| Crystal | Case | Method | Remark | Φ at 10.5 adsorbates per nm² [eV] | Average net Bader charge on each adsorbate at 10.5 nm^-2 [e] |
|---|---|---|---|---|---|
| NO overlayer on tetragonal MoSi2(112) with Si termination | 1.24 nm² cell | rev-vdW-DF2 | the surface itself rearranges; at best metastable in rev-vdW-DF2; a forced packing, past saturation | 6.09 | -2.19 |